First-principles data

* BaSrSiO4 in P21/m: r2SCAN meta-GGA heat of formation -3.23 eV per atom